formula & symmetry & method & remark & result \\
\hline
monoclinic Cu$_2$Ge$_3$O$_8$ & C2/m & DFT (r2SCAN) & not the ground state & theoretical band gap 0.78 eV \\
monoclinic Ag$_3$HfF$_7$ & Cm & hybrid DFT (HSE06) & - & bulk modulus 42 GPa \\